Calculated properties

At the ωB97M-V/SMD//B3LYP-D4 level, the first intermediate in the aqueous cleavage of the B-O bond of B(OH)2-OSi(OH)3 (a cluster model of borosilicate glass) by HF with H3O⁺ (3 further explicit waters, etchant at 1 mol/L, its parts already together, associative path; at this point: adduct) shows a B–O(leaving group) Wiberg bond index of 0.75, an intrinsic atomic orbital (IAO) charge on the B center of 0.95 e, an IAO-derived partial atomic charge on the O being displaced of -0.90 e and a bond order (Wiberg) of the new B–F linkage of 0.71.
At the ωB97M-V/SMD//B3LYP-D4 level, the first transition state in the aqueous cleavage of the B-O bond of B(OH)2-OSi(OH)3 (a cluster model of borosilicate glass) by HF with acetic acid (3 further explicit waters, etchant at 1 mol/L, its parts already together, associative path; at this point: B-F forms) shows a B–O(leaving group) Wiberg bond index of 0.87, an intrinsic atomic orbital (IAO) charge on the B center of 0.92 e, an IAO-derived partial atomic charge on the O being displaced of -0.89 e and a Wiberg bond index of the forming B–F bond of 0.28.
At the ωB97M-V/SMD//B3LYP-D4 level, the first intermediate in the aqueous cleavage of the B-O bond of BF2-OSi(OH)3 (a cluster model of borosilicate glass) by H3PO4 (3 further explicit waters, etchant at 1 mol/L, associative path; at this point: adduct) shows a B–O(leaving group) Wiberg bond index of 0.81, an intrinsic atomic orbital (IAO) charge on the B center of 1.00 e and an IAO-derived partial atomic charge on the O being displaced of -0.92 e.
At the ωB97M-V/SMD//B3LYP-D4 level, the intermediate in the aqueous cleavage of the B-O bond of [B(OH)F2-OSiH3]⁻ (a cluster model of borosilicate glass) by water (helped by H3PO4) (3 further explicit waters, etchant at 1 mol/L, dissociative path; at this point: with the bond broken and nothing in its place) shows a B–O(leaving group) Wiberg bond index of 0.07, an intrinsic atomic orbital (IAO) charge on the B center of 1.11 e and an IAO-derived partial atomic charge on the O being displaced of -0.88 e.
According to ωB97M-V/SMD//B3LYP-D4, the first transition state in the aqueous cleavage of the B-O bond of [BF(OH)2-OH]⁻ by HF (3 further explicit waters, etchant at 1 mol/L, dissociative path; at this point: B-O breaks) has a B–O(leaving group) Wiberg bond index of 0.29, an intrinsic atomic orbital (IAO) charge on the B center of 0.98 e and an IAO-derived partial atomic charge on the O being displaced of -0.70 e.
At the ωB97M-V/SMD//B3LYP-D4 level, the second intermediate in the aqueous cleavage of the B-O bond of B(OH)2-OSi(OH)3 (a cluster model of borosilicate glass) by water (helped by NH4⁺) (3 further explicit waters, etchant at 1 mol/L, associative path; at this point: adduct) shows a B–O(leaving group) Wiberg bond index of 0.71, an intrinsic atomic orbital (IAO) charge on the B center of 0.88 e and an IAO-derived partial atomic charge on the O being displaced of -0.91 e.
According to ωB97M-V/SMD//B3LYP-D4, the third transition state in the aqueous cleavage of the B-O bond of B(OH)2-OSi(OH)3 (a cluster model of borosilicate glass) by water (helped by H2SO4) (3 further explicit waters, etchant at 1 mol/L, its parts already together, associative path; at this point: B-O breaks) has a B–O(leaving group) Wiberg bond index of 0.38, an intrinsic atomic orbital (IAO) charge on the B center of 0.92 e and an IAO-derived partial atomic charge on the O being displaced of -0.81 e.
At the ωB97M-V/SMD//B3LYP-D4 level, the fourth transition state in the aqueous cleavage of the B-O bond of B(OH)2-OSi(OH)3 (a cluster model of borosilicate glass) by HF with acetic acid (3 further explicit waters, etchant at 1 mol/L, its parts already together, associative path; at this point: B-O breaks) shows a B–O(leaving group) Wiberg bond index of 0.28, an intrinsic atomic orbital (IAO) charge on the B center of 1.00 e and an IAO-derived partial atomic charge on the O being displaced of -0.84 e.
At the ωB97M-V/SMD//B3LYP-D4 level, aqueous [B(OH)3-OSiH3]⁻ (reactant, before attack at the bond written as a dash) (remark: continuum solvation is poor at so high a charge) shows a B–O(leaving group) Wiberg bond index of 0.72, an intrinsic atomic orbital (IAO) charge on the B center of 0.88 e, an IAO-derived partial atomic charge on the O being displaced of -0.94 e, a HOMO level of -9.996 eV and a lowest virtual orbital energy εL (possibly a diffuse state) of 0.833 eV.
At the ωB97M-V/SMD//B3LYP-D4 level, the second intermediate in the aqueous cleavage of the B-O bond of B(OH)2-OSi(OH)3 (a cluster model of borosilicate glass) by acid hydrolysis with H3O⁺ (1 further explicit water, etchant at 1 mol/L, associative path; at this point: adduct) shows a B–O(leaving group) Wiberg bond index of 0.59, an intrinsic atomic orbital (IAO) charge on the B center of 0.94 e and an IAO-derived partial atomic charge on the O being displaced of -0.78 e.
At the ωB97M-V/SMD//B3LYP-D4 level, the intermediate in the aqueous cleavage of the B-O bond of B(OH)2-OSi(OH)3 (a cluster model of borosilicate glass) by F⁻ with NH4⁺ (3 further explicit waters, etchant at 1 mol/L, its parts already together, associative path; at this point: adduct) shows a B–O(leaving group) Wiberg bond index of 0.80, an intrinsic atomic orbital (IAO) charge on the B center of 0.93 e, an IAO-derived partial atomic charge on the O being displaced of -0.91 e and a bond order (Wiberg) of the new B–F linkage of 0.64.
At the ωB97M-V/SMD//B3LYP-D4 level, the first transition state in the aqueous cleavage of the B-O bond of [B(OH)2F-OSiH3]⁻ (a cluster model of borosilicate glass) by water (3 further explicit waters, in pure water, dissociative path; at this point: B-O breaks) shows a B–O(leaving group) Wiberg bond index of 0.16, an intrinsic atomic orbital (IAO) charge on the B center of 0.98 e and an IAO-derived partial atomic charge on the O being displaced of -1.01 e.
According to ωB97M-V/SMD//B3LYP-D4, the second transition state in the aqueous cleavage of the B-O bond of B(OH)2-OSi(OH)3 (a cluster model of borosilicate glass) by water (helped by NH4⁺) (3 further explicit waters, etchant at 1 mol/L, associative path; at this point: H transfer) has a B–O(leaving group) Wiberg bond index of 0.74, an intrinsic atomic orbital (IAO) charge on the B center of 0.89 e and an IAO-derived partial atomic charge on the O being displaced of -0.90 e.
According to ωB97M-V/SMD//B3LYP-D4, the first transition state in the aqueous cleavage of the B-O bond of B(OH)2-OSi(OH)3 (a cluster model of borosilicate glass) by HF with H3O⁺ (3 further explicit waters, etchant at 1 mol/L, its parts already together, associative path; at this point: B-F forms and H transfer) has a B–O(leaving group) Wiberg bond index of 0.88, an intrinsic atomic orbital (IAO) charge on the B center of 0.95 e, an IAO-derived partial atomic charge on the O being displaced of -0.88 e and a Wiberg bond index of the forming B–F bond of 0.27.
At the ωB97M-V/SMD//B3LYP-D4 level, the third transition state in the aqueous cleavage of the B-O bond of B(OH)2-OSi(OH)3 (a cluster model of borosilicate glass) by water (3 further explicit waters, in pure water, associative path; at this point: B-O breaks and H transfer) shows a B–O(leaving group) Wiberg bond index of 0.59, an intrinsic atomic orbital (IAO) charge on the B center of 0.90 e and an IAO-derived partial atomic charge on the O being displaced of -0.83 e.
According to ωB97M-V/SMD//B3LYP-D4, the third transition state in the aqueous cleavage of the B-O bond of B(OH)2-OSi(OH)3 (a cluster model of borosilicate glass) by HF with acetic acid (3 further explicit waters, etchant at 1 mol/L, its parts already together, associative path; at this point: 2 H transfers) has a B–O(leaving group) Wiberg bond index of 0.61, an intrinsic atomic orbital (IAO) charge on the B center of 0.97 e and an IAO-derived partial atomic charge on the O being displaced of -0.81 e.
According to ωB97M-V/SMD//B3LYP-D4, the first transition state in the aqueous cleavage of the B-O bond of B(OH)2-OSi(OH)3 (a cluster model of borosilicate glass) by H2SO4 (3 further explicit waters, etchant at 1 mol/L, its parts already together, associative path; at this point: B-O forms and 2 H transfers) has a B–O(leaving group) Wiberg bond index of 0.91, an intrinsic atomic orbital (IAO) charge on the B center of 0.92 e, an IAO-derived partial atomic charge on the O being displaced of -0.86 e and a Wiberg bond index of the forming B–O bond of 0.33.
At the ωB97M-V/SMD//B3LYP-D4 level, the first transition state in the aqueous cleavage of the B-O bond of [B(OH)3-OH]⁻ by H2O2 (keeping its O-O bond) (3 further explicit waters, etchant at 1 mol/L, dissociative path; at this point: B-O breaks and H transfer) shows a B–O(leaving group) Wiberg bond index of 0.27, an intrinsic atomic orbital (IAO) charge on the B center of 0.93 e and an IAO-derived partial atomic charge on the O being displaced of -0.74 e.
At the ωB97M-V/SMD//B3LYP-D4 level, the first transition state in the aqueous cleavage of the B-O bond of B(OH)2-OSi(OH)3 (a cluster model of borosilicate glass) by water (helped by NH4⁺) (3 further explicit waters, etchant at 1 mol/L, associative path; at this point: B-O forms) shows a B–O(leaving group) Wiberg bond index of 0.90, an intrinsic atomic orbital (IAO) charge on the B center of 0.93 e, an IAO-derived partial atomic charge on the O being displaced of -0.88 e and a Wiberg bond index of the forming B–O bond of 0.27.
At the ωB97M-V/SMD//B3LYP-D4 level, the first transition state in the aqueous cleavage of the B-O bond of [B(OH)3-OSiH3]⁻ (a cluster model of borosilicate glass) by F⁻ (3 further explicit waters, etchant at 1 mol/L, dissociative path; at this point: B-O breaks) (remark: continuum solvation is poor at so high a charge) shows a B–O(leaving group) Wiberg bond index of 0.25, an intrinsic atomic orbital (IAO) charge on the B center of 0.89 e and an IAO-derived partial atomic charge on the O being displaced of -1.00 e.
At the ωB97M-V/SMD//B3LYP-D4 level, the second transition state in the aqueous cleavage of the B-O bond of BF2-OSi(OH)3 (a cluster model of borosilicate glass) by H3PO4 (3 further explicit waters, etchant at 1 mol/L, associative path; at this point: 2 H transfers) shows a B–O(leaving group) Wiberg bond index of 0.65, an intrinsic atomic orbital (IAO) charge on the B center of 1.03 e and an IAO-derived partial atomic charge on the O being displaced of -0.81 e.
According to ωB97M-V/SMD//B3LYP-D4, the first transition state in the aqueous cleavage of the B-O bond of [B(OH)3-OSiH3]⁻ (a cluster model of borosilicate glass) by HF2⁻ (3 further explicit waters, etchant at 1 mol/L, dissociative path; at this point: B-O breaks and H transfer) (remark: continuum solvation is poor at so high a charge) has a B–O(leaving group) Wiberg bond index of 0.36, an intrinsic atomic orbital (IAO) charge on the B center of 0.87 e and an IAO-derived partial atomic charge on the O being displaced of -0.86 e.
According to ωB97M-V/SMD//B3LYP-D4, the first transition state in the aqueous cleavage of the B-O bond of B(OH)2-OSi(OH)3 (a cluster model of borosilicate glass) by NH2OH (by its O) (3 further explicit waters, etchant at 1 mol/L, associative path; at this point: B-O forms) has a B–O(leaving group) Wiberg bond index of 0.90, an intrinsic atomic orbital (IAO) charge on the B center of 0.90 e, an IAO-derived partial atomic charge on the O being displaced of -0.89 e and a Wiberg bond index of the forming B–O bond of 0.22.
According to ωB97M-V/SMD//B3LYP-D4, the first transition state in the aqueous cleavage of the B-O bond of B(OH)2-OSi(OH)3 (a cluster model of borosilicate glass) by HCl (3 further explicit waters, etchant at 1 mol/L, its parts already together, associative path; at this point: B-Cl forms) has a B–O(leaving group) Wiberg bond index of 0.91, an intrinsic atomic orbital (IAO) charge on the B center of 0.87 e, an IAO-derived partial atomic charge on the O being displaced of -0.87 e and a Wiberg bond index of the forming B–Cl bond of 0.33.